First-principles data

Na3Sr2VO6 in Fddd by PBE+U => lattice constant a 6.758 Å, lattice constant b 9.690 Å, lattice constant c 20.58 Å
Mg3Al2O6 in R3m by PBEsol => lattice constant a 3.148 Å, lattice constant c 40.42 Å, density 3.202 g/cm³, mean distance to the nearest neighbour 1.920 Å, shortest distance from O to its first shell of neighbours 1.817 Å, longest distance from O to its first shell of neighbours 2.034 Å
NbVSiGe in Pmmm by PET-MAD-S 1.6 (machine-learned potential) => shear modulus (Hill average) 57.29 GPa, Young's modulus (Hill average) 152.6 GPa, Poisson's ratio (Hill average) 0.331, longitudinal speed of sound in a polycrystal 5.820 km/s, transverse speed of sound in a polycrystal 2.923 km/s, elastic Debye temperature 394.5 K
Re3Mn3In2C2 in P4mm, +0.5% biaxial strain parallel to (110) by PBEsol (remark: not the ground state) => strain normal to the (110) plane -0.477 %